DFT results

* amorphous SiO$_{2}$ surface with an OH density of 4.1 nm⁻², reaction O-H* + Ru(dmbd)(CO)3 → O-Ru(CO)3(dmbd·H)* (Ru(dmbd)(CO)3 = tricarbonyl(2,3-dimethylbutadiene)ruthenium) at a full inhibitor layer of trimethoxy(propyl)silane (bound by Si(nPr)(OMe)3 + H* → SiC5H13O2* + CH4O; 2.8 per nm²), surface cell area 1.45 nm², p = 10 Pa: transition-state theory on r2SCAN+rVV10 (remark: not checked against measurements; from a constrained structure, not a true saddle; one patch of a glass that a learned potential made; the final products' energy is unknown; the slab has a lower form; with estimated vibrations) log10 of the net rate per site in s⁻¹, ignoring competing reactions (150 °C) -59.9, log10 of the net rate per site in s⁻¹, ignoring competing reactions (250 °C) -49.1, log10 of the net rate per site in s⁻¹, ignoring competing reactions (350 °C) -41.8